Task: estimate the HISS result for the oxygen vacancy with an added nitrogen atom near the interface of monoclinic HfO2(001) deposited on amorphous SiO2 (interface 2, 0.5 Å deep in the monoclinic HfO2) (remark: one site in one model; the same calculation in HSE06 missed its lab check).
Answer: CTL (0/-1) relative to the m-HfO2 VBM 2.81 eV